Calculated properties

TiMo2NiP4 (space group P-3m1)
functional: r²SCAN
bulk modulus: 189 GPa

Sm3CuSnS7 (space group P63)
functional: r²SCAN
bulk modulus: 61 GPa

SrCoRhGe2 (space group I-4m2)
functional: r²SCAN
bulk modulus: 79 GPa

MgRuSb (space group P4/nmm)
functional: r²SCAN
bulk modulus: 97 GPa

Cr4Fe (space group C2/m)
functional: r²SCAN
bulk modulus: 129 GPa

Ba2AuGa7 (space group P4mm)
functional: r²SCAN
bulk modulus: 58 GPa

La2Sb2O7 (space group P1)
functional: r²SCAN
bulk modulus: 99 GPa

BaPr2In2O7 (space group P42/mnm)
functional: r²SCAN
bulk modulus: 139 GPa

Ag3ZrTe4 (space group P-43m)
functional: r2SCAN+rVV10
bulk modulus: 20 GPa

La2Ni16Al (space group R3m)
functional: r²SCAN
bulk modulus: 154 GPa

BaMgF4 (space group Cmcm)
functional: r²SCAN
bulk modulus: 60 GPa
observed: BaMgF4 (orthorhombic, Cmc21): bulk modulus 60.65 GPa (293 K, adiabatic, Hill average of single-crystal constants, ultrasonic pulse)

Ba2ZnBiAs (space group P21/m)
functional: r2SCAN+rVV10
bulk modulus: 30 GPa